AlH₃(N(CH₃)₃) on the Al-terminated NiAl(100) surface | r2SCAN+rVV10//rev-vdW-DF2 (remark: the same calculation in rev-vdW-DF2 missed its lab check on binding energies) | Gibbs adsorption energy within the harmonic approximation at 200 °C and 10 Pa -1.78 eV | Gibbs adsorption energy within the harmonic approximation at 300 °C and 10 Pa -1.50 eV | Gibbs adsorption energy within the harmonic approximation at 400 °C and 10 Pa -1.23 eV